HfZrO₄ in No. 2, Pd_Zr center, atomically ordered alloy; r2SCAN meta-GGA; r_min(Pd–O), charge state q = -2: 1.97 Å; off-center displacement of Pd (charge state -2): 0.79 Å; r_min(Pd–O), charge state q = -3: 2.07 Å; off-center displacement of Pd (charge state -3): 0.80 Å; r_min(Pd–O), charge state q = -4: 1.97 Å; off-center displacement of Pd (charge state -4): 1.26 Å